Calculated properties

| Formula | Space group | Method | Result |
|---|---|---|---|
| Zr3CoNiIrAl3 | P-6 | r²SCAN | magnitude of m$_s$(Co) with SOC 0.95 μ_B; net spin magnetisation including spin-orbit coupling 0.63 μB per formula unit |
| NH4OsCl6 | P-1 | r²SCAN+rVV10 | magnitude of m$_s$(Os) with SOC 1.54 μ_B |
| Rb$_3$TlCe$_3$S$_8$ | R$\bar{3}$m, No. 166 | r²SCAN+rVV10 | magnitude of m$_s$(Ce) with SOC 0.65 μ_B; net spin magnetisation including spin-orbit coupling 1.84 μB per formula unit |
| FeTh$_2$S$_5$ | C2/c, No. 15 | r²SCAN | magnitude of m$_s$(Fe) with SOC 3.39 μ_B |
| CrPd$_9$Au$_2$ | P4/mmm, No. 123 | r²SCAN | magnitude of m$_s$(Cr) with SOC 3.26 μ_B |
| Li3Rh2NpS6 | C2/m | r²SCAN | magnitude of m$_s$(Np) with SOC 3.14 μ_B |
| HfTiAu$_6$ | Pmm2, No. 25 | r²SCAN | magnitude of m$_s$(Ti) with SOC 0.33 μ_B; net spin magnetisation including spin-orbit coupling 0.36 μB per formula unit |
| Ta$_6$Cr$_3$Fe$_3$C$_2$ | Imm2, No. 44 | r²SCAN | magnitude of m$_s$(Cr) with SOC 0.19 μ_B; magnitude of m$_s$(Fe) with SOC 2.35 μ_B; net spin magnetisation including spin-orbit coupling 6.11 μB per formula unit |